Calculated properties

Ge2SiN4 (Cc) (+3% biaxial strain in the (100) plane) was studied in LDA, where its CBM effective mass equals 0.29 m0.
A 2D form of ordered MoS$_{0.5}$Se$_{1.5}$ (+1.6% biaxial strain in its plane) was studied in optB86b-vdW, where its CBM effective mass equals 0.46 m0.
Within PET-OMat-S+D3(BJ) (machine-learned potential), ZnHgCdSe$_3$ (#156) is found to have a formation energy from the elements of -0.4 eV/atom.
PtTiSi$_2$ (#47) was studied in LDA (remark: doubtful: it includes the strain energy of another functional's geometry), where its formation energy from the elements equals -0.6 eV/atom.